Computed values

At the DFT-HSE06 level, the cubic calcium hexafluorozirconate (001) surface (12.8 Å thick layer) shows an ionization potential (IP) of 10.99 eV. At the DFT-PBEsol level, Hf_Al in copper aluminum telluride (I-42d) (doped with 25% hafnium) shows a M_tot per cell of 0.932 μB and a highest spin magnetic moment among all atomic sites of 0.437 μB.